DFT results

Lu₄ZrAg₅ [#123] | DFT-HSE06 | formation energy per atom -0.23 eV atom⁻¹
CrFe₂Al [#216] | DFT (LDA) (remark: doubtful) | formation energy per atom -0.07 eV atom⁻¹
SrPbBi₄O₈ [#8] | rev-vdW-DF2 | formation energy per atom -1.59 eV atom⁻¹
Mg₃CdGeO₆ [#160] | DFT (LDA) (remark: doubtful: it includes the strain energy of another functional's geometry) | formation energy per atom -2.15 eV atom⁻¹